| compound | system | theory | remark | result |
|---|---|---|---|---|
| Y_Sr-doped cubic SrTiO3 (Pm-3m) at 12.5% Sr-site occupancy (2.1×10^21 cm^-3) | neutral dopants in a periodic supercell, undoped r2SCAN lattice parameters, without SOC | HSE06 on r2SCAN geometries | not checked against measurements; forms that distort the whole host were lower | electron–dopant scattering potential (rms matrix element × cell volume) for states 0.80 Å⁻¹ apart and 0.09 eV from the band edge 7 eV Å³ |
| In2O3 (cubic, Ia-3) with a substitutional Sb content of 4.8×10²⁰/cm³ (1.56% of In lattice sites) | periodically repeated neutral dopants, site with 6 O neighbors, r2SCAN lattice constants of the pristine host, no SOC | LAK on r2SCAN geometries | not checked against measurements | electron–dopant scattering potential (rms matrix element × cell volume) for states 0.54 Å⁻¹ apart and 0.99 eV from the band edge 160 eV Å³ |
| bismuth-doped diamond (Fd-3m, 1.56% of C sites substituted, 2.8×10²¹ cm⁻³) | neutral dopants in a periodic supercell, undoped r2SCAN lattice parameters, without SOC | DFT (r2SCAN) | not checked against measurements; its carriers are neither clearly free nor bound | electron–dopant scattering potential (rms matrix element × cell volume) for states 0.88 Å⁻¹ apart and 0.00 eV from the band edge 19 eV Å³ |